DFT results

free-standing ZrO2 slab (parent phase: polar orthorhombic Pca21, orientation: (010), cation layers: 6), top and bottom surfaces each with 1 adsorbed NH3 per 27 Å² cell, polar direction c by HSE06 on r2SCAN+rVV10 geometries (remark: this method missed its lab check; sensitive to the arrangement of H; the k-mesh can miss a band edge) => bulk-referenced ionization potential (average of the two surfaces) 6.38 eV
free-standing HfO2 slab (parent phase: polar orthorhombic Pca21, orientation: (110), cation layers: 8), top and bottom surfaces each with 3 adsorbed NH3 per 36 Å² cell, polar direction c by one-shot HSE06 on r2SCAN+rVV10 orbitals and geometries (remark: this method missed its lab check; some molecules are loosely bound and turn easily; sensitive to the arrangement of H; the k-mesh can miss a band edge) => bulk-referenced ionization potential (average of the two surfaces) 6.19 eV
substrate-free Hf0.5Zr0.5O2 film 6 cation layers thick, cut parallel to the (101) plane of the tetragonal P42/nmc crystal, indexing cell: 3.6 × 3.6 × 5.2 Å, cation order: alternating Hf/Zr planes, adsorbates: none by one-shot HSE06 on r2SCAN+rVV10 orbitals and geometries (remark: not checked against measurements; the k-mesh can miss a band edge) => VBM depth below the mean vacuum level of the two faces 7.88 eV, electron affinity averaged over both surfaces 2.25 eV, calculated band gap E_g (counting any surface states) 5.6 eV
a free-standing (100) film of 8 cation layers cut from α-PbO2-type (Pbcn) TiO2, indexed on a 4.5 × 5.5 × 4.9 Å cell, bare by one-shot HSE06 on r2SCAN+rVV10 orbitals and geometries (remark: not checked against measurements; the k-mesh can miss a band edge) => VBM depth below the mean vacuum level of the two faces 8.84 eV